DFT results

DFT (PBEsol) run on ZrTiTe2P, nanosheet finished: density of states within about 0.4 eV of the Fermi level = 0.445 states/eV per atom, energy of mixing from Ti2Te2P and Zr2Te2P as such sheets = 24.71 meV/atom
DFT (PBEsol) run on Li2ZrWO6 in No. 146 finished: lattice constant a = 5.165 Å, lattice constant c = 13.87 Å
HSE06@PBE run on (001) NaCl-type lithium iodide surface, 5.9 Å thick finished: ionization energy = 6.70 eV; vs lab value: LiI (Fm-3m): ionisation energy 7.3 eV (photoemission threshold)
DFT (PBEsol) run on MgMnO2 in C2/m, Fe substituting for Mn, 1 in 8 finished: computed widest gap near the Fermi level = 0.397 eV, computed gap between filled and empty levels = 0.397 eV
DFT-LDA run on ZnGa2S4, Cu substituting for Zn in a sheet, 1 in 4 (remark: doubtful: the moment doesn't fit the electron count, so bands are partly filled on this k-mesh) finished: net spin moment of the cell = 0.778 μB, largest spin moment on one atom = 0.243 μB
SevenNet-l3i5 (machine-learned potential) run on NaBaCeAsO6 in No. 216, point defect V_Na^{0}, 40-atom supercell, elemental reference states finished: formation energy = 3.16 eV
DFT (r2SCAN) run on (11-20) MgZnO2 surface in No. 156, 6.5 Å thick finished: ionization energy = 5.90 eV
HSE06@PBE run on CdI2-type magnesium dibromide in No. 164, nanosheet, 3 ML finished: ionization energy = 8.12 eV